Calculated properties

At the r2SCAN meta-GGA level, the point defect Mg(In) (site 3 of 4) in In4Ga4P7As in Cm (x_Mg = 25%) shows a lattice constant a of 13.52 Å, a lattice parameter b of 3.986 Å, a cell length c of 13.91 Å, a mean dopant-site bond length (CN = 4) of 2.505 Å and a change in cell volume per atom of -0.895 %. At the DFT (PBEsol) level, a (100)-cut slab of LaSnO (slab thickness of about 10 Å, surface indexed in the ordered cell) shows a lattice constant a of 4.042 Å, a lattice parameter b of 8.319 Å, an average nearest-neighbor distance of 2.516 Å and a distance between the outermost atomic planes of 8.127 Å. At the DFT (PBEsol) level, a (110)-cut slab of VFe2Pt3 (film thickness ca. 8 Å, Miller indices {110} referred to the underlying tetragonal lattice) (remark: doubtful) shows a lattice constant a of 3.799 Å, a lattice parameter b of 11.24 Å, an average nearest-neighbor distance of 2.612 Å and a distance between the outermost atomic planes of 5.702 Å. At the r2SCAN meta-GGA level, Ni3Bi2Se2 in I213 shows a lattice constant a of 8.155 Å. At the r2SCAN meta-GGA level, Ti3Nb2C4 in C2/m shows a lattice constant a of 10.22 Å, a lattice parameter b of 3.110 Å and a cell length c of 7.551 Å. At the r2SCAN meta-GGA level, the point defect P(Ru) in tetragonal SrRuO3 in I4/mcm (1 out of 8) shows a lattice constant a of 5.483 Å, a cell length c of 7.886 Å, a mean dopant-site bond length (CN = 6) of 1.758 Å and a change in cell volume per atom of -2.283 %. According to HSE06 hybrid DFT, the point defect Y(Sr) in BaSr2AlO4F in I4/mcm (1 out of 8) has a lattice constant a of 6.884 Å, a cell length c of 11.14 Å, a mean dopant-site bond length (CN = 8) of 2.530 Å and a change in cell volume per atom of -1.063 %. At the r2SCAN meta-GGA level, W substituting for Cd in CdAs2 in I4122 (1 in 8) shows a lattice constant a of 8.068 Å, a cell length c of 4.581 Å, a mean dopant-site bond length (CN = 4) of 2.526 Å and a change in cell volume per atom of -2.263 %. According to DFT (PBEsol), MoCo2 in Cmcm has a lattice constant a of 2.589 Å, a lattice parameter b of 13.21 Å, a cell length c of 4.081 Å, a D_calc of 10.17 g/cm3, an average nearest-neighbor distance of 2.513 Å and a closest atom–atom distance of 2.508 Å. According to r2SCAN meta-GGA, Si7C3Ge4 in P1 has a lattice constant a of 3.528 Å, a lattice parameter b of 6.146 Å and a cell length c of 10.74 Å. According to r2SCAN meta-GGA, ZrNb3CN3 in P3m1 has a lattice constant a of 3.052 Å, a cell length c of 11.01 Å, a D_calc of 7.926 g/cm3, an average nearest-neighbor distance of 2.217 Å and a closest atom–atom distance of 2.206 Å. According to r2SCAN meta-GGA, rock-salt SnSe in Fm-3m has a lattice constant a of 6.015 Å. Experiment gives SnSe (Fm-3m) a = 6.02 Å (cF8). According to DFT (PBEsol), Sr3Mg2Al4 in C2/m has a lattice constant a of 11.71 Å, a lattice parameter b of 4.823 Å, a cell length c of 9.354 Å, a D_calc of 2.818 g/cm3, an average nearest-neighbor distance of 2.963 Å and a lattice parameter β (conventional cell) of 110.6 degrees. According to r2SCAN meta-GGA, Sc substituting for Zr in ZrNb3O6 in R-3 (1 in 4) has a lattice constant a of 8.180 Å, a cell length c of 14.46 Å, a mean dopant-site bond length (CN = 6) of 2.115 Å and a change in cell volume per atom of -0.654 %. At the rVV10 level, Ga substituting for W (site 2 of 3) in TaW3Se6Te2 in Pmm2 (1 in 6) shows a lattice constant a of 3.521 Å, a lattice parameter b of 13.20 Å, a cell length c of 6.112 Å, a mean dopant-site bond length (CN = 6) of 2.682 Å and a change in cell volume per atom of 2.471 %. At the DFT (PBEsol) level, the point defect Gd(Ti) in cubic SrTiO3 (x_Gd = 7.14%) shows a lattice constant a of 3.920 Å, a mean dopant-site bond length (CN = 6) of 2.166 Å and a change in cell volume per atom of 2.269 %. According to r2SCAN meta-GGA, Sc2Ni4GaGe3 in P-4m2 has a lattice constant a of 3.865 Å and a cell length c of 9.859 Å. At the r2SCAN meta-GGA level, Zr4N3 in C2/m shows a lattice constant a of 10.79 Å, a lattice parameter b of 3.260 Å and a cell length c of 5.615 Å. According to r2SCAN meta-GGA, the point defect Zn(Cu) in La2Cu2Ga in C2/m (1 out of 14) has a lattice constant a of 7.009 Å, a lattice parameter b of 9.259 Å, a cell length c of 4.329 Å, a mean dopant-site bond length (CN = 10) of 2.979 Å and a change in cell volume per atom of 0.681 %. According to r2SCAN meta-GGA, Cr3C2 in Cmcm has a lattice constant a of 2.809 Å, a lattice parameter b of 9.170 Å and a cell length c of 6.843 Å. At the r2SCAN meta-GGA level, Ca2LaAl9 in C2/m shows a lattice constant a of 9.775 Å, a lattice parameter b of 5.644 Å and a cell length c of 9.483 Å. At the r2SCAN meta-GGA level, Na2PbI4 in Cmmm shows a lattice constant a of 9.139 Å, a lattice parameter b of 13.03 Å and a cell length c of 4.599 Å. According to r2SCAN meta-GGA, the point defect Si(Ga) in Y2Co4GaGe3 in P-4m2 (1 out of 4) has a lattice constant a of 3.983 Å, a cell length c of 9.711 Å, a mean dopant-site bond length (CN = 4) of 2.288 Å and a change in cell volume per atom of -0.473 %. At the r2SCAN meta-GGA level, CrRu5Si4 in P4/mmm (remark: not the ground state) shows a lattice constant a of 2.913 Å and a cell length c of 14.81 Å. At the r2SCAN meta-GGA level, a 2D slab of GeTe shows a lattice constant a of 4.024 Å and a distance between the outermost atomic planes of 4.834 Å. According to r2SCAN meta-GGA, Al6P3AsSb2 in P3m1 has a lattice constant a of 4.044 Å and a cell length c of 20.07 Å. At the r2SCAN meta-GGA level, PtNi3O6 in R3 shows a lattice constant a of 4.991 Å and a cell length c of 13.49 Å. At the r2SCAN meta-GGA level, the point defect Mn(B) in CuBS2 in I-42d (1 out of 8) shows a lattice constant a of 5.010 Å, a cell length c of 9.328 Å, a mean dopant-site bond length (CN = 4) of 2.273 Å and a change in cell volume per atom of 4.089 %. At the r2SCAN meta-GGA level, the point defect Te(In) in zinc-blende InP (1 out of 16) shows a lattice constant a of 5.942 Å, a mean dopant-site bond length (CN = 4) of 2.744 Å and a change in cell volume per atom of 1.820 %. At the DFT (PBEsol) level, the point defect Hg(In) in MnAgIn2Te4 in I-42m (1 out of 8) shows a lattice constant a of 6.453 Å, a cell length c of 12.59 Å, a mean dopant-site bond length (CN = 4) of 2.833 Å and a change in cell volume per atom of -0.466 %. At the r2SCAN meta-GGA level, the point defect Y(Ba) (12-fold site) in Ba3SrNb2O9 in P-3m1 (1 out of 9) shows a lattice constant a of 5.952 Å, a cell length c of 7.459 Å, a mean dopant-site bond length (CN = 12) of 2.793 Å and a change in cell volume per atom of -2.651 %. At the HSE06 hybrid DFT level, CdZn3S3Se in Cm shows a lattice constant a of 14.70 Å, a lattice parameter b of 3.954 Å and a cell length c of 6.876 Å.